crystal & space group & case & method & result \\
\hline
SbSe2S3F & P1 & - & rVV10 & reciprocal of the direction-averaged inverse hole effective mass 0.587 m0; VRH shear modulus G 8.63 GPa; E_Hill 22.41 GPa; ν (Hill average) 0.298 \\
AlPO4 & #4 & under biaxial strain of -2.4% in the (001) plane & DFT-PBEsol & minimum optical phonon frequency ω_min at the Γ point (imaginary modes negative) 47.66 1/cm \\